Simulation summary

monoclinic Zr₃Co₈Ni [Cm], neutral point defect v_Zr (next to 12 Co and 4 Zr), 36-site supercell
functional: DFT (r2SCAN)
mean outward shift of the defect site's first shell of neighbours: -0.050 Å
largest shift of a host atom: 0.419 Å

tetragonal Ti₂Pt₉Ge [P4/mmm], point defect Ni_Pt (site 1 of 4), 1 out of 18
functional: r2SCAN+rVV10
density of states within about 0.4 eV of the Fermi level: 0.511 states/eV per atom

monoclinic Sr₆Te₂SeI₆ [C2/m]
functional: rMS-RPBEl
remark: doubtful: it includes the strain energy of another functional's geometry
energy of mixing from Sr2TeI2 and Sr2SeI2 in the R-3m structure: 4.405 meV/atom

Y2Mo2Ge2C [C2/m]
functional: DFT (PBEsol)
volume: 18 Å³/atom

tetragonal Ru₂PtCoAl₄ [P4/mmm], point defect Fe_Ru (site 1 of 2), 1 out of 8
functional: DFT (r2SCAN)
substitution energy: 0.6 eV

PdCu2Al [F-43m], (110) surface, 8.3 Å film
functional: PET-MAD-S 1.6 (machine-learned potential)
surface energy: 1.5 J/m2

wurtzite GaN [P63mc], Ni substituting for Ga, 1 in 18
functional: DFT (PBEsol)
substitution energy: 3.4 eV

Cs2RuO2Cl4 [I4/mmm]
functional: SevenNet-0 (machine-learned potential)
lowest optical phonon at the zone centre (negative if imaginary): -34.63 cm⁻¹

monoclinic Ta₃NbMoS₁₀ [Cm]
functional: rVV10
remark: doubtful: the average over energy may be far from the value at the Fermi level itself, and can even change the other way
density of states within about 0.4 eV of the Fermi level: 0.551 states/eV per atom

orthorhombic SnZnSe₂ [Pmmn], neutral point defect Oᵢ, 32-site supercell
functional: DFT (PBEsol)
remark: doubtful: the moment doesn't fit the electron count, so bands are partly filled on this k-mesh
net spin moment of the cell: 0.725 μB
largest spin moment on one atom: 0.064 μB

trigonal Y₃GeTe₂ [P-3m1], (11-20) slab, slab thickness = 8.5 Å
functional: DFT (r2SCAN)
density of states within about 0.2 eV of the Fermi level: 0.487 states/eV per atom

NaRhS2 [P-3m1], (11-20) surface, 9.0 Å film
functional: DFT-LDA
electron affinity: 4.7 eV